In4NP2As in Pmm2, Te substituting for P, 1 in 8 | DFT-r2SCAN | lattice constant a: 4.085 Å | lattice constant b: 8.226 Å | lattice constant c: 5.714 Å | mean distance from the doped site to its 4 nearest neighbours: 2.843 Å | change in volume per atom: 2.634 %
Sr2Zn3 in Cmce | DFT-HSE06 (remark: doubtful: it includes the strain energy of another functional's geometry) | formation energy: -0.2 eV/atom
Pt4Cu5 in I4/mmm | PET-OMat-S (machine-learned potential) | volume: 14 Å³/atom
Pt6Ni5Al in C2/m, (100) surface, 12.9 Å film | BEEF-vdW (remark: doubtful: it includes the strain energy of another functional's geometry) | surface energy: 1.6 J/m2